Simulation summary

When zirconium(III) nitride (Fm-3m, cubic) (shear plane (001), shear direction [100], remaining stresses zero) is calculated with r²SCAN, the relative volume change at 21% shear strain is 0.4 %, the relative volume change at 24.5% shear strain is 0.8 %, the relative volume change at 28% shear strain is 1.6 %, the relative volume change at 30.4% shear strain is 2.4 %, the relative volume change at 31.5% shear strain is 3.0 % and the relative volume change at 33.2% shear strain is 4.0 %. When an ordered alloy with Si substituting for 1 of 8 In atoms in indium monophosphide (F-43m, cubic) (electrically neutral F-43m cell of In<sub>7</sub>SiP<sub>8</sub>, shear loading along [11-2] on (111), fully relaxed apart from the imposed shear) is calculated with r²SCAN, the relative volume change at 21% shear strain is -2.5 %, the relative volume change at 24.5% shear strain is -3.2 %, the relative volume change at 28% shear strain is -4.0 %, the relative volume change at 31.5% shear strain is -4.9 %, the relative volume change at 35% shear strain is -5.8 % and the relative volume change at 37.1% shear strain is -6.4 %.